Computed values

When W4Se5STe2 (P1) is calculated with DFT (LDA), the me* is 0.53 mₑ.
We ran DFT-r2SCAN on SrN3Cl (P21/m) and found that its me* is 1.11 mₑ.
When MgZn2S2Te (P3m1) is calculated with TASK, the me* is 0.26 mₑ.
When RbLiMgO2 (C2/m) is calculated with AM05, the me* is 0.40 mₑ.
When Al2SSe2 (Imm2) is calculated with rMGGAC, the me* is 0.39 mₑ.
We ran TASK on Rb2Li2SiO4 (C2/m) and found that its me* is 0.48 mₑ.
When MgInAlO4 (R3m) is calculated with r2SCAN+rVV10, the me* is 0.32 mₑ.
We ran DFT-r2SCAN on Rb2Li2TeSe (Imma) and found that its me* is 0.28 mₑ.